Simulation summary

With PBEsol on r²SCAN+rVV10 geometries, we obtain for a substrate-free ZrO2 film with a thickness of 6 cation layers, cut parallel to the (101) plane of the polar Pca21 crystal (polar c axis, 1 O²⁻ moved from the negative face to the positive face per 1×2 surface supercell of 74 Å²) (remark: not checked against measurements) a surface energy (mean of both faces) of 1.61 J/m², an energy relative to the bulk monoclinic (P21/c) phase of 674.0 meV per cation, an energy of the crystal that it was cut from relative to the bulk monoclinic (P21/c) phase of 52.3 meV per cation, an energy change from the bare film (per pair of charges put on the faces, negative if favorable) of -0.819 eV and a vacuum level at the polarization's positive face minus that at its negative face of 0.26 eV.
With r²SCAN+rVV10, we obtain for a free-standing (100) film of 8 cation layers cut from polar orthorhombic (Pca21) Hf0.5Zr0.5O2 (polar axis c, Hf and Zr in alternate planes, with 2 H2O taken up on each face per 26 Å² cell) (remark: this method missed its lab check) a surface energy (mean of both faces, relative to the crystal and free H2O at 0 K) of -0.07 J/m² and an energy change from the bare film (per H2O taken up, negative if favorable) of -1.552 eV.